1. ZnLa2Ca (P4/mmm), neutral La self-interstitial, supercell size: 32 atoms: HSE06 N(E) within ~0.4 eV of E_F 0.856 states/eV per atom
2. GaNi3LaB (P-31m), neutral Ga on the B site, supercell size: 36 atoms: HISS N(E) within ~0.4 eV of E_F 0.433 states/eV per atom
3. Hf3Zr4TaN8 (R-3m), Pb substituting for Zr (site 1 of 2), 1 in 8: HSE06 N(E) within ~0.4 eV of E_F 0.278 states/eV per atom
4. Ag2SmSi2 (Fmmm): PBEsol N(E) within ~0.4 eV of E_F 1.704 states/eV per atom, highest spin moment of any atom 5.549 μ_B